Computed values

r2SCAN on PBEsol geometries gives silicon replacing tantalum at the pure screw (1/2)⟨111⟩ dislocation in Ta (Im3̄m) (Burgers vector b = 1/2⟨111⟩, ξ = ⟨111⟩, linear defect density of 1 per 8.5 Å) (remark: this method missed its lab check) a defect–dislocation interaction energy, with attraction counted as positive of 0.52 eV.
transition-state theory on ωB97M-V//PBE0-D3(BJ) predicts that the gas-phase reaction ZnCl(NHMe) → ZnHCl + HN=CH2 (remark: not checked against measurements) has a log10 of the high-pressure-limit rate constant in s⁻¹ at 200 °C of -8.0, a log10 of the high-pressure-limit rate constant in s⁻¹ at 300 °C of -4.3 and a log10 of the high-pressure-limit rate constant in s⁻¹ at 400 °C of -1.8.
PBEsol ΔSCF on r2SCAN+rVV10 geometries predicts that a Cl atom (in Cl3Hf; bonded to Hf; one of 3 alike) of the adsorbed product of the step O-H* + HfCl4 → O-HfCl3* + HCl on hydroxylated bixbyite In2O3(111), with 3.4 bridging OH per nm² (coverage 0.56 per nm²) (remark: its lab check passed, but had no case like this; the product may have lower forms) has an EB(Cl 2p3/2) (adsorbate-free surface E_vac = 0, calibrated to one experimental line) of 203.11 eV.
r2SCAN+rVV10 predicts that tricarbonyl(trimethylenemethane)ruthenium adsorbed on a full inhibitor layer of 1,2,4-triazole (bound by triazole → C2H3N3*; 3.8 per nm²), less one molecule per cell, on bare Ru(0001) (1.57 nm² cell) (remark: not checked against measurements; it binds more strongly between the inhibitors) has an energy of molecular adsorption, with negative values meaning bound of -0.86 eV.
r2SCAN gives wurtzite GaN with Zn on 4.17% of the cation sites and Ta on 2.08% of the cation sites (stress-free, one quasi-random Ga45Zn2TaN48 cell, single domain) (remark: the same calculation in r2SCAN+rVV10 missed its lab check) a piezoelectric strain constant d33 of 2.7 pm/V, a piezoelectric strain constant d31 of -1.4 pm/V, a piezoelectric strain constant d15 of -2.9 pm/V and a thin-film piezoelectric coefficient d33,f along c, substrate-clamped of 1.98 pm/V.
r2SCAN-D4//PBE0-D3(BJ) gives the gas-phase reaction Mg(NMe2)2 + H2O → Mg(NMe2)(OH) + HNMe2 (remark: not checked against measurements) a reaction enthalpy at 298 K of -70.2 kJ mol⁻¹.
transition-state theory on ωB97M-V//r2SCAN+rVV10 gives (2,4-dimethylpentadienyl)(ethylcyclopentadienyl)ruthenium adsorbed on AlN(0001), with NH2 on three in four of the top Al atoms and NH3 on the rest (1.00 nm² cell, gas at 10 Pa) (remark: not checked against measurements; crowded by its periodic images; the polar slab has an unscreened field) a log10 of the fractional coverage of physisorbed or chemisorbed intact molecules in equilibrium with the gas at 250 °C, not counting reactions of -5.7.
r2SCAN on HSE06 geometries predicts that the Fᵢ-F_O complex in monoclinic HfO₂ (charge -1, spin 1/2, on the O site with 3 Hf at a mean 2.08 Å, about C1 symmetry, nucleus: Hf with 7 O at 2.07 to 2.30 Å, 3.27 Å from the atom with the most spin) has a ∫(ρ↑ − ρ↓) dV over the atom's Voronoi cell of 0.173 electrons.